[r²SCAN] Nb6Ni7, (10-11) film, about 8 Å thick, with Ta for the outermost Nb: N(E) within ~0.2 eV of E_F = 1.066 states/eV per atom
[WC] Ru₂RhPt (110) (space group #99), t_film = 5.7 Å (remark: doubtful: it includes the strain energy of another functional's geometry): specific surface energy = 3.1 J/m2
[GGA-PBEsol] FeIrO₄ (space group #109), point defect Ga_{Fe}, 1 out of 4: N(E) within ~0.4 eV of E_F = 0.496 states/eV per atom, spin polarization ratio near the Fermi energy = -10.02 %, total spin magnetic moment of the cell = 1.265 Bohr magnetons, maximum site-projected spin moment = 1.241 Bohr magnetons
[MACE-MPA-0 (machine-learned potential)] Ca₄Zn₃Sn (space group #166), point defect Ga_{Zn} (8-fold site), 1 out of 12: substitution energy = -0.5 eV
[GGA-PBEsol] Zr₂PbO₂ (space group #139): formation energy per atom = -2.2 eV per atom
[rev-vdW-DF2] W₂STe₃ (space group #6), point defect Sb_{W} (site 2 of 4), Sb doping level: 25%: N(E) within ~0.4 eV of E_F = 0.455 states/eV per atom
[GGA-PBEsol] Ge₃Si₃N₈ (space group #9), point defect v_{Si}× (site 1 of 3), supercell size: 28 atoms: total spin magnetic moment of the cell = 4 Bohr magnetons, maximum site-projected spin moment = 0.634 Bohr magnetons
[mBEEF] Pb₄Cd₂SnTe₇ (space group #8), point defect v_{Te}× (site 7 of 7), vs. pure elements, 42 atoms/cell (remark: doubtful: it includes the strain energy of another functional's geometry): energy of formation = 2.0 eV
[MACE-MPA-0 (machine-learned potential)] Nb₆Ta₅Ti (space group #71): θ_D from the mean sound velocity = 160.6 K
[HSE] Mg₄NiCu₂ (space group #166), point defect Au_{Ni}, 1 out of 4: N(E) within ~0.4 eV of E_F = 0.304 states/eV per atom
[GGA-PBEsol] BaCO3 (space group Imm2), N substituting for O (4-fold site), 1 in 18: total spin magnetic moment of the cell = 1 Bohr magnetons, maximum site-projected spin moment = 0.518 Bohr magnetons
[HSE] La3Pd6Zn2Al, (10-10) film, about 10 Å thick (on the ordered crystal's own axes), with Sc for the outermost La: calculated bandgap energy = 0.0 eV